| Formula | Space group | Case | Method | Remark | Result |
|---|---|---|---|---|---|
| the reaction Si2H6* → 2 SiH3* on Ru(0001) precovered with 2.5 acac per nm² | - | 1.59 nm² cell, acac: acetylacetonate | harmonic transition-state theory on RPBE//rev-vdW-DF2 | an adsorbate has partly split; an adsorbed state may be short-lived; it may split as it lands | lg(k_fwd/s⁻¹) at 200 °C 13.0; lg(k_fwd/s⁻¹) at 300 °C 13.1; lg(k_fwd/s⁻¹) at 400 °C 13.1 |
| NbB2 | P6/mmm | interstitial Cl, most stable site, Cl taken from HCl with release of H2 | PBEsol on rescaled r2SCAN geometries | not checked against measurements; the real crystal is probably full of vacancies, unlike this ideal one; the small cell strains the interstitial, raising its energy | energy of solution ΔE_sol (ZPE not included) 11.98 eV; solution energy E_sol with r²SCAN ZPE 12.02 eV |